Calculated properties

| Formula | Symmetry | System | Functional | Remark | Result |
|---|---|---|---|---|---|
| B₃InN₄ | P3m1, no. 156 | (112̄0) slab, 5.5 Å thick layer | r2SCAN+SOC | doubtful: the cells may differ in a second way, such as a distortion that only some of them made, so their differences needn't come from the stated change | CBM depth below vacuum 3.95 eV |
| Mo₄V | R3̄m, no. 166 | - | HISS | - | near-Fermi-level density of states (DOS, window half-width ≈ 0.4 eV) 0.371 states/eV per atom |